DFT results

titanium(IV) oxide(B), neutral O vacancy (VO) (site 2 of 4), 36-atom host supercell, O-rich regime by MACE-MPA-0+D3(BJ) (machine-learned potential) → E_form 5.03 eV
WMo3S2Se6 [Cm], neutral Mo vacancy (site 1 of 3), 24-atom cell, from the pure elements by optB88-vdW (remark: doubtful: it includes the strain energy of another functional's geometry) → E_form 5.05 eV
MgCdZnO₃ [P3m1], neutral O vacancy (VO) (next to 1 Cd and 3 Mg), 24-atom simulation cell, with respect to the elemental phases by PBE → E_form 4.48 eV
PtAu [R3̄m], neutral N interstitial (Nᵢ), 32-atom host supercell, Au-rich regime by PBEsol → E_form 2.10 eV
Ca₃PI₃ [I4₁32], neutral P vacancy (VP), 28-atom simulation cell, with respect to the elemental phases by PBEsol → E_form 4.11 eV
NbSnS₂Se₂ [P3m1], neutral native S interstitial (Sᵢ), 24-atom simulation cell, with respect to the elemental phases by PBE+D3(BJ) → E_form 0.94 eV
K2NaAlF6 [Fm-3m], neutral K vacancy, 40-atom cell, from the pure elements by PBE+D3 (remark: doubtful: it includes the strain energy of another functional's geometry) → E_form 6.88 eV
ordered MoS₀.₅Se₀.₂₅Te₁.₂₅ [Pm], neutral Te vacancy (VTe) (site 4 of 5), 24-atom simulation cell, with respect to the elemental phases by rev-vdW-DF2 → E_form 2.39 eV